{"formula": "hydroxylated alpha-phase Al2O3 (0001) with 15.3 × 10¹⁴ bridging OH groups per cm²", "case": "C atom (in a molecule with no bond to the surface; bonded to 2 H, O and C; one of 3 alike) of intact adsorbed (3-aminopropyl)triethoxysilane, θ = 0.73 nm⁻²", "xc": "PBEsol ΔSCF on r2SCAN+rVV10 geometries", "remark": "not checked against measurements", "core-level C 1s binding-energy shift (relative to C bonded to 2 H, O and C in gaseous APTES) [eV]": -0.55}
{"formula": "4H-SiC", "case": "interstitial F neighboring Mg incorporated on the Si sublattice, 4H polytype, charge -1, on the Si site with 4 C at 1.88 to 1.89 Å, atom: C with 1 F at 1.44 Å and 3 Si at 1.87 to 1.88 Å, 1.4 Å from the defect", "xc": "r2SCAN ΔSCF", "remark": "such values missed their lab check", "C 1s core-level shift relative to the same site in the perfect crystal [eV]": 1.68, "C 1s XPS chemical shift vs. the mean of all carbon sites in the defect-free crystal [eV]": 1.71, "initial-state contribution to the C 1s core-level shift relative to the same site in the perfect crystal [eV]": 1.37, "final-state contribution to the C 1s core-level shift relative to the same site in the perfect crystal [eV]": 0.31}
{"formula": "clean monoclinic HfO2(001) slab", "case": "C atom (bonded to O, and to O and Hf of the surface) of intact adsorbed CO, θ = 0.95 nm⁻²", "xc": "r2SCAN ΔSCF on r2SCAN+rVV10 geometries", "remark": "not checked against measurements; the surface is metastable, as it has a lower form; a bond of the surface opens; less sure, as electrons probably drifted into a level that the hole pulls down", "ΔBE(C 1s) vs. C bonded to O in CO(g) [eV]": -3.17, "final-state contribution to the C 1s core-level shift relative to C bonded to O in gas-phase CO [eV]": -4.19}
{"formula": "clean monoclinic ZrO2(-111) slab", "case": "C atom (bonded to 3 H and N; one of 6 alike) of intact adsorbed SiH(NMe2)3, θ = 0.75 nm⁻²", "xc": "HSE06 ΔSCF on r2SCAN+rVV10 geometries", "remark": "not checked against measurements", "C 1s core-level shift relative to C bonded to 3 H and N in gas-phase SiH(NMe2)3 [eV]": -0.55}
{"formula": "amorphous InGaZnO4 with 6.9 OH per nm²", "case": "C atom (in C8H18N2W; bonded to 3 H and C; one of 6 alike) of the adsorbed product of the step O-H* + O-W(NtBu)2(NMe2)* → (O)2W(NtBu)2* + HNMe2 (earlier: W(NtBu)2(NMe2)2 binds at O-H and loses NMe2 as HNMe2), coverage 0.86 per nm²", "xc": "PBEsol ΔSCF on r2SCAN+rVV10 geometries", "remark": "not checked against measurements; one small patch, and a learned potential made the glass; the surface is metastable, as it has a lower form; the product may have lower forms", "core-level C 1s binding-energy shift (relative to C bonded to 3 H and C in gaseous W(NtBu)2(NMe2)2) [eV]": -0.28}
{"formula": "a-Si3N4 surface at coverages of 4.3 nm⁻² for NH2 and 4.3 nm⁻² for NH", "case": "C atom (bonded to 3 H and N; C-N 1.45 Å; one of 7 alike) of intact adsorbed Zr(NMe2)4, θ = 0.86 nm⁻²", "xc": "PBEsol ΔSCF on r2SCAN+rVV10 geometries", "remark": "not checked against measurements; one small patch, and a learned potential made the glass; the surface is metastable, as it has a lower form; partly dissociated, with a bond stretched by over 18%; a bond of the surface opens", "C 1s XPS binding-energy shift referenced to the 8-atom mean for C bonded to 3 H and N in gaseous Zr[N(CH3)2]4 [eV]": -0.79}
{"formula": "bare GaAs (110) substrate", "case": "C atom (bonded to 2 H, C and Ga; C-C 1.53 Å, C-Ga 1.99 Å; one of 2 alike) of intact adsorbed GaEt3, θ = 0.74 nm⁻²", "xc": "HSE06 ΔSCF on r2SCAN+rVV10 geometries", "remark": "not checked against measurements; at best metastable, as a reacted form is lower", "CLS of C 1s relative to C bonded to 2 H, C and Ga in triethylgallium vapour [eV]": -1.29}
{"formula": "clean hexagonal La2O3(0001)", "case": "C atom (bonded to O and 2 C, and to O of the surface) of intact adsorbed hexafluoroacetylacetone (enol), θ = 0.83 nm⁻²", "xc": "HSE06 ΔSCF on r2SCAN+rVV10 geometries", "remark": "not checked against measurements; a little less sure, as it converged slowly", "C 1s BE shift from the C site in an isolated Hhfac molecule coordinated to O and 2 C (adjacent non-hydrogen atoms at 1.23, 1.43 and 1.54 Å) [eV]": -1.44}
{"formula": "(001)-oriented anatase TiO2 after surface hydroxylation (4.7 × 10¹⁴ terminal OH groups/cm²)", "case": "C atom (in C4H12N2Ti; bonded to 3 H and N; one of 4 alike) of the adsorbed product of the step O-H* + O-Ti(NMe2)3* → (O)2Ti(NMe2)2* + HNMe2 (earlier: Ti(NMe2)4 binds at O-H and loses NMe2 as HNMe2), θ = 0.78 nm⁻²", "xc": "PBEsol ΔSCF on r2SCAN+rVV10 geometries", "remark": "not checked against measurements; the real surface's full reconstruction is left out; the product may have lower forms", "core-level C 1s binding-energy shift relative to C bonded to 3 H and N in gaseous Ti(NMe2)4, a mean over 8 such atoms [eV]": 0.12}
{"formula": "low-cristobalite SiO2 (101) facet terminated by single silanols at 4.9/nm²", "case": "C atom (in C10H26HfN3; bonded to 3 H and C; one of 5 alike) of the adsorbed product of the step O-Hf(NEt2)3* → O-Hf(NHEt)(NEt2)2* + CH2=CH2 (earlier: Hf(NEt2)4 binds at O-H and loses NEt2 as HNEt2), θ = 0.61 nm⁻²", "xc": "r2SCAN ΔSCF on r2SCAN+rVV10 geometries", "remark": "not checked against measurements; the product may have lower forms", "core-level C 1s binding-energy shift (relative to C bonded to 3 H and C in gaseous Hf(NEt2)4) [eV]": -0.08}
{"formula": "C", "sg": "Fd-3m", "case": "As on C's site next to Be on C's site, charge -1, atom: C with 3 C at 1.50 to 1.52 Å and 1 Be at 1.61 Å, 1.6 Å from the defect", "xc": "PBEsol ΔSCF on r2SCAN geometries", "remark": "such values missed their lab check; one k-point can split like atoms by about 0.3 eV", "C 1s core-level shift relative to the perfect crystal [eV]": -3.04}
{"formula": "clean Al(111) surface", "case": "C atom (bonded to 3 H and C; one of 4 alike) of intact adsorbed Hf(NEtMe)4, θ = 0.69 nm⁻²", "xc": "RPBE ΔSCF on r2SCAN+rVV10 geometries", "remark": "not checked against measurements; the hole is probably overscreened in this small cell; a charge-transfer final state, so the main line may lie higher", "core-level C 1s binding-energy shift (relative to C bonded to 3 H and C in gaseous Hf(NEtMe)4, after adding the adsorbate-free surface's work function) [eV]": -0.50}